Computed values

Calculations on NbRh5 in Cmmm, No. 65 with r2SCAN meta-GGA yield a largest Nb–ligand distance in the first coordination shell of 2.734 angstrom.

With r2SCAN meta-GGA, we obtain for R-Nb2O5 in C2/m (-1% uniaxial strain along [001]) a largest Nb–ligand distance in the first coordination shell of 2.203 angstrom and an average lateral strain of 0.170 %.

With DFT (PBEsol), we obtain for Nb in Fddd, No. 70 (+0.75% biaxial strain in the (010) plane) a largest Nb–ligand distance in the first coordination shell of 2.981 angstrom and an out-of-plane strain normal to (010) of -0.942 %.

Calculations on Hf2NbV5S12 in P1, No. 1 (+1.2% biaxial strain in the (001) plane) with HSE06 hybrid DFT yield a largest Nb–ligand distance in the first coordination shell of 2.892 angstrom and an out-of-plane strain normal to (001) of -0.558 %.

With HSE06 hybrid DFT, we obtain for Mg3Nb2O8 in C2/m, No. 12 (-4.5% uniaxial strain along [001]) a largest Nb–ligand distance in the first coordination shell of 1.908 angstrom and an average lateral strain of 1.139 %.

With r2SCAN meta-GGA, we obtain for Ba2LaNbO6 in C2/m, No. 12 (-1% uniaxial strain along [010]) a largest Nb–ligand distance in the first coordination shell of 2.008 angstrom and an average lateral strain of 0.291 %.

With r2SCAN meta-GGA, we obtain for Nb2Pd in Fmmm, No. 69 (-1% biaxial strain in the (100) plane) a largest Nb–ligand distance in the first coordination shell of 3.107 angstrom and an out-of-plane strain normal to (100) of 1.499 %.

Calculations on Ta3NbRh4In2 in Amm2, No. 38 (+0.8% biaxial strain in the (010) plane) with r2SCAN meta-GGA yield a largest Nb–ligand distance in the first coordination shell of 3.386 angstrom and an out-of-plane strain normal to (010) of -0.767 %.

With r2SCAN meta-GGA, we obtain for Ba2Ga2TaNbO10 in P-1, No. 2 (+1.2% biaxial strain in the (001) plane) a largest Nb–ligand distance in the first coordination shell of 2.016 angstrom and an out-of-plane strain normal to (001) of -0.714 %.

Calculations on NbPt2 in Immm, No. 71 (+0.8% biaxial strain in the (001) plane) with r2SCAN meta-GGA yield a largest Nb–ligand distance in the first coordination shell of 2.838 angstrom and an out-of-plane strain normal to (001) of -0.610 %.

Calculations on TaNbBi2 in Pmm2, No. 25 (-1% biaxial strain in the (010) plane) with r2SCAN meta-GGA yield a largest Nb–ligand distance in the first coordination shell of 2.883 angstrom and an out-of-plane strain normal to (010) of 1.321 %.

With r2SCAN meta-GGA, we obtain for fergusonite LaNbO4 in C2/c (-1.2% biaxial strain in the (001) plane) a largest Nb–ligand distance in the first coordination shell of 1.920 angstrom.